crystal, symmetry, system, functional, remark, result
the gas-phase dissociation Cu(nacnac)(PF3)⁺ → Cu(nacnac) + PF3⁺, -, "nacnac: N,N'-dimethyl-2,4-pentanediiminato", ωB97M-V//ωB97X-D3(BJ), not checked against measurements, ΔE_diss(0 K) 5.92 eV
"WOCl₄ + GeH₂ → WO(GeH₂Cl)Cl₃ (insertion, gas phase)", -, -, CCSD(T)//ωB97X-D3(BJ), the same calculation in ωB97M-V missed its lab check on transition metals' reaction enthalpies, molar reaction enthalpy ΔrH at T = 298 K -180.7 kJ/mol
HfZrO4, Pc, "Ga on Hf's site next to W on Hf's site, polar orthorhombic phase, Hf and Zr in alternate (001) planes, charge -2, spin 3/2, about C1 symmetry, nucleus: O with 1 Zr at 2.11 Å, 1 Hf at 2.12 Å and 1 W at 2.12 Å, 2.12 Å from the atom with the most spin", DD-PBE0 on HSE06 geometries, -, isotropic hyperfine interaction with the oxygen-17 nucleus 1.20 MHz; anisotropic ¹⁷O hyperfine coupling constant b (A∥ = a + 2b) 1.55 MHz; local spin population from Voronoi analysis 0.092 electrons
"Hf₀.₇₅Zr₀.₂₅O₂:Ca (Pca2₁, 6.25% cation-site substitution, 3.12% of O sites vacant for charge balance)", -, "fully relaxed Hf₂₃Zr₇Ca₂O₆₂ supercell, one special quasi-random structure", HSE06 hybrid DFT, not checked against measurements, lattice parameter a 5.260 angstrom; b-axis length 5.045 angstrom; c-axis length 5.106 angstrom
H₂PO₄⁻-induced splitting of the Si–N bond of the water-solvated silicon nitride cluster Si(NH₂)F₂-NHSiH₃, -, "microsolvated by 3 extra waters, 1 mol/L etchant, associative route", ωB97M-V/SMD//B3LYP-D4, "this method missed its lab check; probably overstates the barrier, as another protonated group would leave first; ωB97M-V's Si-N barriers are far below those from measured etch rates", gas-phase electronic term ΔE‡_gas of the Gibbs energy of activation at 25 °C 37.3 kJ/mol; implicit-solvent correction to the activation free energy at 25 °C -3.9 kJ/mol; vibrational zero-point term in the activation Gibbs energy at T = 25 °C -1.9 kJ/mol; thermal correction to ΔH‡ at 25 °C (ZPE not included) -1.5 kJ/mol; contribution of the entropy of activation to ΔG‡ at 25 °C (−TΔS‡) 3.3 kJ/mol
aqueous cleavage of the Si-C bond of Si(OH)2F-CH2SiH3 (a cluster model of SiC or SiCO) by OH⁻ with N(CH3)4⁺, -, "reactants plus 3 explicit H2O, preformed etchant complex conc. 1 M, associative mechanism", B3LYP-D4/C-PCM, this method missed its lab check, Gibbs energy change at 25 °C on going from the structure at the foot of the ωB97M-V barrier to the one at its top 144.2 kJ/mol
4H-SiC, P63mc, "Al on Si's site next to O on C's site, 4H polytype, charge 0, spin 1/2, on the hexagonal site of C and the quasi-cubic site of Si, about C1 symmetry, nucleus: Si with 4 C at 1.87 to 1.89 Å, 2.9 Å from the atom with the most spin, the 2nd highest in isotropic coupling's size of 3 such", r2SCAN on HSE06 geometries, -, local spin population from Voronoi analysis 0.026 electrons
"SiF₃-CH₂OH cluster (modelling a low-k film, as deposited or after a plasma) undergoing Si-C bond cleavage by HF₂⁻ in water", -, "microsolvated by 3 extra waters, 1 mol/L etchant, associative route", LC-ωPBE-D3(BJ)/SMD//B3LYP-D4, this method missed its lab check, "free energy of activation ΔG_act (25 °C, max. rise from reactants or any prior minimum) 111.5 kJ/mol; log10 of the reaction rate per bond in 1/s from the Eyring equation at 25 °C with 1 M etchant -6.7"
gaseous SiBr4, -, name: silicon tetrabromide, binary-encounter-Bethe (BEB) theory on G0W0 levels//ωB97X-D3(BJ), not checked against measurements, electron energy at the peak of the ionisation cross section 61 eV
gaseous IrF3(OH), -, name: trifluoro(hydroxo)iridium, G0W0@ωB97X-D3(BJ)//ωB97X-D3(BJ), not checked against measurements, "IE of occupied level 7, numbered from the top with degenerate levels merged 13.7 eV; IE of occupied level 8, numbered from the top with degenerate levels merged 14.2 eV; IE of occupied level 9, numbered from the top with degenerate levels merged 14.4 eV; IE of occupied level 10, numbered from the top with degenerate levels merged 14.9 eV; IE of occupied level 11, numbered from the top with degenerate levels merged 15.1 eV; IE of occupied level 12, numbered from the top with degenerate levels merged 15.3 eV"
bare GaP (110) surface, -, "reaction As (adatom) + P (top layer) → As (top layer) + P (adatom) (incorporation of an adatom), 1.25 nm² supercell", HSE06-D3(BJ)//r2SCAN+rVV10, not checked against measurements, "E_inc, negative when favourable 0.17 eV"
As on Si's site with added H near the interface of SiO2 on Si0.75Ge0.25(001) strained to Si, -, 3.5 Å into the Si0.75Ge0.25 from interface 1, r2SCAN meta-GGA, one site in one model; the passivant doesn't stay bonded at the defect; its depth differs with its charge; not checked against measurements, "H binding energy Eb (free-atom reference, EF at the Si₀.₇₅Ge₀.₂₅ VBM, positive = bound) 1.14 eV; energy cost of removing the bound H as a free atom with EF at mid-gap of Si₀.₇₅Ge₀.₂₅ 1.43 eV; hydrogen binding energy referenced to the isolated atom in the n-type limit (Fermi energy at the CBM of Si₀.₇₅Ge₀.₂₅, positive if favorable) 1.71 eV"
monoclinic hafnium oxide, -, "O-site N neighboring Hf-site Ba (NO–BaHf), charge +2, spin 1/2, on the O site with 3 Hf at a mean 2.08 Å, about C1 symmetry, nucleus: Ba with 9 O at 2.32 to 3.16 Å and 1 N at 2.85 Å, part of the defect, 2.85 Å from the atom with the most spin", PBEsol on HSE06 geometries, the isotropic part lacks core polarization, isotropic ¹³⁷Ba hyperfine coupling a 19.6 MHz; anisotropic ¹³⁷Ba hyperfine parameter b (A∥ = a + 2b) 3.28 MHz
C, Fd-3m, "Mg on C's site next to interstitial H, charge 0, spin 1/2, about Cs symmetry", HSE06 hybrid DFT, -, net spin magnetization summed over all C sites 0.94 electrons; net spin magnetization summed over all H sites 0.01 electrons; net spin magnetization summed over all Mg sites 0.05 electrons
elementary step Al(CH₃)₃* → Al(CH₃)₂* + CH₃* over the Al termination of RuAl(100) in the presence of preadsorbed fluorine (14.9 atoms/nm²), -, surface cell area 1.07 nm², optB88-vdW//rev-vdW-DF2, the same calculation in rev-vdW-DF2 missed its lab check on clean surfaces' barriers; the surface itself rearranges, forward activation barrier from the adsorbed reactant 0.48 eV; reverse activation barrier from the separately adsorbed products 1.18 eV
vanadium aluminum carbide, P6₃/mmc, Al-site Sb (Sb_Al), r2SCAN meta-GGA, not checked against measurements, heat of solution of antimony (references: bulk Sb and bulk Al) 0.83 eV
subsurface O interstitial in Si-terminated RhSi(011) with the MnP structure, -, "axes b < a < c, weakest-bound O of an adlayer of 5.1 atoms/nm² (4 per cell) moved into its most stable site no more than 2.15 Å below the surface, other O atoms left on the surface", RPBE on rescaled rev-vdW-DF2 geometries, "the same calculation in rev-vdW-DF2 missed its lab check on pure metals; reference state: metastable, as a structure with a displaced host atom lies lower", relative energy vs. surface O 1.35 eV
GaN(0001) with three F for every four top Ga atoms, -, "reaction Ga* + F* + Ga(NMe2)3(g) → Ga(NMe2)* + GaF(NMe2)2(g) at a top Ga atom (originally bonded to 3 N and 3 F), 1.40 nm² surface cell", r2SCAN+rVV10, not checked against measurements; the polar slab has an unscreened field, ΔE_rxn for the ligand-uptake step -0.81 eV
"dissociation of adsorbed WOCl₄ into adsorbed WOCl₃ and Cl on W-covered, Si-terminated tetragonal WSi₂(112) (18.5 W nm⁻²)", -, surface cell area 1.24 nm², r2SCAN+rVV10//rev-vdW-DF2, the same calculation in rev-vdW-DF2 missed its lab check on clean surfaces' barriers; an adsorbed state may be short-lived; it may split as it lands; the layer is metastable; further bonds break past the saddle, forward activation barrier from the adsorbed reactant 0.02 eV
wurtzite zinc oxide, -, "Li in an interstitial position neighboring O-site N (Liᵢ–N_O), charge +1, spin 1/2, about Cs symmetry, nucleus: O with 4 Zn at 1.94 to 2.01 Å, 3.24 Å from the atom with the most spin, mean of 2 alike", PBEsol on HSE06 geometries, -, isotropic hyperfine interaction with the oxygen-17 nucleus -2.03 MHz; anisotropic ¹⁷O hyperfine coupling constant b (A∥ = a + 2b) -7.03 MHz; ¹⁷O quadrupole coupling constant -0.64 MHz; local spin population from Voronoi analysis 0.041 electrons
"indium gallium oxide (amorphous, 1 In per 5 Ga)", -, "O atom (of a hydroxyl; neighbours Ga at 1.96 Å (which has 5 O), In at 2.13 Å (6 O); H at 0.989 Å; 0.99 Å from the defect) at interstitial H (charge +1; as a hydroxyl; nearest metals Ga at 2.5 Å, Ga at 2.6 Å, In at 2.7 Å, Ga at 3.2 Å and Ga at 3.4 Å)", r2SCAN meta-GGA, "not checked against measurements; a learned potential made the glass; includes a lasting rearrangement of the glass; without the cell's charged background, about 0.2 eV higher per unit of positive charge; with the core hole its sign may differ", initial-state ΔBE(O 1s) vs. the O mean in the defect-free film -0.03 eV; initial-state O 1s core-level binding energy shift relative to the same atom in the defect-free structure 0.25 eV
HI adsorbed on Ir(111) already carrying 2.9 PF₃ adsorbates per square nanometre, -, surface cell area 1.03 nm², RPBE//rev-vdW-DF2, the same calculation in rev-vdW-DF2 missed its lab check on clean surfaces, E_ads (negative if bound) -0.12 eV
step H₂* + I* → HI* + H* on Mo(321) with a preadsorbed I coverage of 6.3 nm⁻², -, surface cell area 1.11 nm², RPBE//rev-vdW-DF2, not checked against measurements; an adsorbed state may be short-lived, ΔEr (each adsorbed species calculated separately) 0.83 eV
α-alumina, -, "O-site P (PO), charge 0, C2 symmetry, atom: the defect's P, with 4 Al as neighbours", r2SCAN meta-GGA, -, largest wavenumber from the one-atom partial Hessian (rest of the lattice frozen) 595 1/cm; single-atom vibrational frequency along the axis of intermediate stiffness with all other atoms frozen 499 1/cm; lowest principal Einstein frequency of the atom with the rest of the lattice held fixed 288 1/cm
"loss of one H atom from adsorbed CH₂NH to the surface, forming CH₂N* and H*, on Al-terminated NiAl(100)", -, -, optB88-vdW//rev-vdW-DF2, not checked against measurements, ΔEr (each adsorbed species calculated separately) 0.28 eV
unsupported (0001)-oriented slab of 6 cation layers from the P-3m1 hexagonal polymorph of La₂O₃, -, "indexed on a 3.9 × 3.9 × 6.1 Å cell, 2×2 supercell, clean, 1 Y substituting for La per 53 Å² cell in the outermost cation layer", one-shot HSE06 on r2SCAN+rVV10 orbitals and geometries, the same calculation in r2SCAN+rVV10 missed its lab check, yttrium segregation energy with respect to the slab center (negative values favor segregation) 0.282 eV per Y
gas-phase dissociative electron attachment e⁻ + SeH(NEt2) → Se(NEt2)⁻ + H, -, -, B2GP-PLYP-D3(BJ)//ωB97X-D3(BJ), not checked against measurements, thermodynamic threshold (T = 0 K) 1.17 eV
the reaction TiCpCl3* → TiCpCl2* + Cl* on Al-terminated γ-TiAl(110) precovered with 19.0 Ti per nm², -, 1.37 nm² cell, rev-vdW-DF2, the surface itself rearranges; the layer rearranges into a lower form than its reference, "dTS(Ti-Cl), breaking bond 2.94 angstrom; ν‡ (magnitude of the imaginary frequency, fixed slab) 92 1/cm; change in forward activation energy on including zero-point energy -0.02 eV"
amorphous In-Ga oxide (In:Ga = 2:1), -, "O atom (bonded to 1 In and 2 Ga; 1.75 Å from the defect) at an O vacancy holding one H (charge +1; as H on metal; the missing O was bonded to 1 In and 2 Ga; nearest metals In at 1.6 Å, Ga at 1.9 Å, Ga at 3.2 Å, In at 3.2 Å and Ga at 3.3 Å)", r2SCAN meta-GGA, such values missed their lab check; a learned potential made the glass; includes a lasting rearrangement of the glass, ¹⁷O quadrupole coupling C_Q (eQV_zz/h) 5.67 MHz; electric field gradient asymmetry parameter 0.23
bare hexagonal La2O3(0001), -, "ordered monolayer of the sulfonic acid C18H38O3S (R-SO3H → RSO3* + H*, R = octadecyl, H* on a surface anion), 2.99 molecules per nm², 2 per cell", rev-vdW-DF2, includes a rearrangement of the surface, number of gauche dihedrals in the tail chains 0 per cell; average number of bonds formed with the substrate 4.5 per molecule; average O–La bond length (molecule–surface) 2.85 angstrom
"post-reactive complex for RuCl₂(CO)₃ + Al(CH₃)₃ → Ru(CH₃)Cl(CO)₃ + Al(CH₃)₂Cl (ligand exchange, gas phase)", -, in the singlet electronic state, ωB97X-D3(BJ), -, entropy change from the isolated reactants at 298 K and 1 bar -197.4 J/(mol K); length of the additional Cl-Al bond between the two reactants 2.28 angstrom; order of the additional chlorine-aluminum bond between the two reacting species from Mayer analysis 0.64; net Hirshfeld charge on the first reactant moiety 0.15 e
clean GaP(110), -, "etch step *PH2 + *PH → *P + PH3(g) (PH3 forming from PH2 and a neighbouring PH; once the site has reacted with 3 HBr), 1.25 nm² surface cell", HSE06-D3(BJ)//r2SCAN+rVV10, "its k-points omit Γ, so the gap may be too wide", "theoretical electronic band gap of the thin slab in the transition structure, with surface states included 2.11 eV"